Computed values

compound & space group & case & method & remark & result \\
\hline
CuAl2S3I & Cm & +4.5% uniaxial strain along [100] & HSE06 & - & a-axis lattice constant 13.31 Å; cell length b 3.731 Å; c-axis lattice parameter 6.691 Å; density ρ 3.469 g/cm³; mean nearest-neighbour distance 2.316 Å; minimum first-shell distance around I 2.520 Å \\
Ag2SnSSe2 & #36 & - & r²SCAN0 & doubtful & theoretical minimum direct band gap 1.699 eV \\
CaMgPd2Si2 & P-3m1 & - & r2SCAN & - & formation energy per atom -0.69 eV atom⁻¹ \\
WSiO4 & #25 & ordered Pmm2 structure with 40% unlike-atom pairs & CHGNet 0.3.0 (machine-learned potential) & doubtful & volume per atom 10.4 Å³ per atom \\